Calculations on 4H-SiC(0001), with one H on each top Si atom, after adsorbing 1.0 O per nm² (A = 0.98 nm² per surface cell) with HSE06//r2SCAN+rVV10 (remark: on the hexagonally stacked one of this polytype's two terraces; r2SCAN+rVV10 missed its lab check on level shifts) yield an energy of the highest occupied electronic state in the slab's upper half, with the vacuum level at zero of -6.67 eV and a local LUMO energy in the slab's upper half (vacuum level as zero) of -3.00 eV.
With r2SCAN+rVV10, we obtain for hydroxylated bixbyite Y2O3 (111) slab, 3.1 bridging OH per nm², 0.5 OH per nm² replaced by Cl (A = 1.94 nm² per surface cell) an energy of the highest occupied electronic state in the slab's upper half, with the vacuum level at zero of -5.45 eV and a local LUMO energy in the slab's upper half (vacuum level as zero) of -1.31 eV.
With HSE06//r2SCAN+rVV10, we obtain for GaN(0001), with OH on three in four of the top Ga atoms and H2O on the rest, after replacing 1.0 OH per nm² by F (1.05 nm² cell) (remark: the polar slab has an unscreened field; the starting surface has a lower form) an energy of the highest occupied electronic state in the slab's upper half, with the vacuum level at zero of -7.31 eV and a local LUMO energy in the slab's upper half (vacuum level as zero) of -3.10 eV.
Calculations on a rearranged form of fluorinated monoclinic ZrO2(-111), with F (A = 1.33 nm² per surface cell) with HSE06//r2SCAN+rVV10 yield an energy of the highest occupied electronic state in the slab's upper half, with the vacuum level at zero of -10.05 eV and a local LUMO energy in the slab's upper half (vacuum level as zero) of -4.17 eV.
With HSE06//r2SCAN+rVV10, we obtain for initially bare InP(110), after adsorbing 16.3 Cl per nm² (1.47 nm² cell) (remark: a rebuilt layer, which a real surface needn't reach; r2SCAN+rVV10 missed its lab check on level shifts) an energy of the highest occupied electronic state in the slab's upper half, with the vacuum level at zero of -6.92 eV and a local LUMO energy in the slab's upper half (vacuum level as zero) of -5.42 eV.
Calculations on Si(110), with one H on each top Si atom, after replacing 0.8 H per nm² by Cl (1.25 nm² cell) with HSE06//r2SCAN+rVV10 (remark: r2SCAN+rVV10 missed its lab check on level shifts) yield an energy of the highest occupied electronic state in the slab's upper half, with the vacuum level at zero of -5.23 eV and a local LUMO energy in the slab's upper half (vacuum level as zero) of -3.59 eV.
Calculations on hydroxylated MgO(111) (13.1 bridging OH/nm²) after OH → Cl exchange at 9.8 sites per nm² (A = 0.92 nm² per surface cell) with HSE06//r2SCAN+rVV10 (remark: a rebuilt layer, which a real surface needn't reach; this coverage is unstable against its neighbours, or a lower structure was missed) yield an energy of the highest occupied electronic state in the slab's upper half, with the vacuum level at zero of -8.24 eV.
With HSE06//r2SCAN+rVV10, we obtain for rearranged amorphous SiO2 with free OH groups after adsorption of 2.8 HCl/nm² (A = 1.45 nm² per surface cell) (remark: a rebuilt layer, which a real surface needn't reach; one patch of a glass that a learned potential made) an energy of the highest occupied electronic state in the slab's upper half, with the vacuum level at zero of -9.05 eV and a local LUMO energy in the slab's upper half (vacuum level as zero) of -1.63 eV.
With r2SCAN+rVV10, we obtain for AlN(10-10), with one F on each top Al and one H on each top N, after replacing 1.1 N per nm² by 3 F each (A = 0.93 nm² per surface cell) (remark: a rebuilt layer, which a real surface needn't reach) an energy of the highest occupied electronic state in the slab's upper half, with the vacuum level at zero of -8.10 eV and a local LUMO energy in the slab's upper half (vacuum level as zero) of -3.67 eV.
Calculations on β-Si3N4(0001) with 6.0 NH2 and 6.0 NH per nm², in which Br has replaced 2.0 NH2 per nm² (A = 1.50 nm² per surface cell) with r2SCAN+rVV10 yield an energy of the highest occupied electronic state in the slab's upper half, with the vacuum level at zero of -5.26 eV and a local LUMO energy in the slab's upper half (vacuum level as zero) of -0.75 eV.
With HSE06//r2SCAN+rVV10, we obtain for a rearranged form of bare β-Ga2O3(010), after adsorbing 0.7 HF per nm² (1.37 nm² cell) (remark: a rebuilt layer, which a real surface needn't reach) an energy of the highest occupied electronic state in the slab's upper half, with the vacuum level at zero of -8.08 eV and a local LUMO energy in the slab's upper half (vacuum level as zero) of -4.12 eV.
Calculations on the 2×1 dimer-reconstructed (100) face of Si0.5Ge0.5, with one H bonded to each dimer atom, once it has adsorbed 13.1 × 10¹⁴ O cm⁻² (A = 1.23 nm² per surface cell) with HSE06//r2SCAN+rVV10 (remark: a rebuilt layer, which a real surface needn't reach; one random arrangement of the alloy; r2SCAN+rVV10 missed its lab check on level shifts) yield an energy of the highest occupied electronic state in the slab's upper half, with the vacuum level at zero of -5.44 eV and a local LUMO energy in the slab's upper half (vacuum level as zero) of -3.61 eV.
Calculations on initially bare rutile TiO2(110), after replacing 1.7 O per nm² by 2 F each (1.15 nm² cell) with HSE06//r2SCAN+rVV10 (remark: a rebuilt layer, which a real surface needn't reach; sensitive to the slab's thickness) yield an energy of the highest occupied electronic state in the slab's upper half, with the vacuum level at zero of -9.11 eV and a local LUMO energy in the slab's upper half (vacuum level as zero) of -5.39 eV.
With r2SCAN+rVV10, we obtain for rearranged hydroxylated h-La2O3(0001) (OH-terminated) + 5.0 adsorbed HF/nm² (A = 1.20 nm² per surface cell) (remark: a rebuilt layer, which a real surface needn't reach) an energy of the highest occupied electronic state in the slab's upper half, with the vacuum level at zero of -5.82 eV and a local LUMO energy in the slab's upper half (vacuum level as zero) of -1.05 eV.
Calculations on hydroxylated bixbyite In2O3 (111) slab, 3.4 bridging OH per nm², 1.1 OH per nm² replaced by Cl (A = 1.78 nm² per surface cell) with r2SCAN+rVV10 yield an energy of the highest occupied electronic state in the slab's upper half, with the vacuum level at zero of -6.47 eV and a local LUMO energy in the slab's upper half (vacuum level as zero) of -4.66 eV.
Calculations on a-InGaZnO4 with surface OH (rearranged structure) after OH → Cl exchange at 1.7 sites/nm² (A = 1.16 nm² per surface cell) with r2SCAN+rVV10 (remark: one patch of a glass that a learned potential made) yield an energy of the highest occupied electronic state in the slab's upper half, with the vacuum level at zero of -7.21 eV and a local LUMO energy in the slab's upper half (vacuum level as zero) of -4.85 eV.